Simulation summary

Rb5Np2Cl12 (space group P-1)
functional: r2SCAN+U
mean atoms-in-molecules (AIM) basin volume for Rb: 28.1 Å³
mean atoms-in-molecules (AIM) basin volume for Np: 19.3 Å³
mean atoms-in-molecules (AIM) basin volume for Cl: 32.2 Å³

Ca2Pt4Zn3Ga (space group P-4m2)
functional: r²SCAN
ρλ product along the least favorable axis: 23.8 ×10⁻¹⁶ Ω m²

Ba6Pt2P (space group C2/m)
functional: r2SCAN+rVV10
stiffness coefficient c11: 17.8 GPa
stiffness coefficient c12: 10.6 GPa
stiffness coefficient c13: 14.2 GPa
stiffness coefficient c22: 34.8 GPa
stiffness coefficient c23: 9.2 GPa
stiffness coefficient c33: 22.9 GPa

NaPbMgCl6 (space group P-31c)
functional: r2SCAN+rVV10
magnitude of the Pb spin magnetic moment with spin-orbit coupling: 0.20 μ_B
total spin magnetization with SOC: 1.00 μB per formula unit

Na2MgSiSe4 (space group I-4)
functional: r2SCAN+rVV10 shifted to the HSE06 gap
n(0): 2.14
ε∞: 4.59
n(589 nm): 2.24
double refraction at long wavelengths: 0.061
birefringence value (Δn) at λ = 589 nm: 0.064
reciprocal dispersive power: 16

ZrPdZnAl (space group F-43m)
functional: r²SCAN
mean atoms-in-molecules (AIM) basin volume for Zr: 13.9 Å³
mean atoms-in-molecules (AIM) basin volume for Pd: 22.8 Å³
mean atoms-in-molecules (AIM) basin volume for Zn: 17.1 Å³
mean atoms-in-molecules (AIM) basin volume for Al: 11.7 Å³

Hf3Pt3Sb4 (space group I-43d)
functional: r²SCAN
calculated band-gap energy: 0.98 eV

ZnNpBr6 (space group P-31m)
functional: r2SCAN+rVV10
magnetic moment per atom: 0.00 Bohr magnetons per atom